rhombohedral Co4Al3Si (cobalt aluminum silicide) (#146) (+1.6% (0001) biaxial strain) was studied in r²SCAN, where its N(E) within ~0.2 eV of EF equals 0.682 states/eV per atom, its near-EF spin polarization equals -47.28 % and its maximum local spin moment equals 0.848 Bohr magnetons.

orthorhombic TiWSi4 (titanium tungsten silicide) (#22) was studied in DFT-LDA, where its N(E) within ~0.2 eV of EF equals 0.333 states/eV per atom.